Calculated properties

The (101) facet of tetragonal RuNi (space group No. 123) (slab thickness = 17.0 Å) was studied in GGA-PBE, where its work function Φ equals 5.08 eV.
Within GGA-PBEsol, the V_S (q = 0) defect in a sheet of HfSSe (calculated in a cell of 36 atoms) (remark: doubtful) is found to have a work function Φ of 4.83 eV.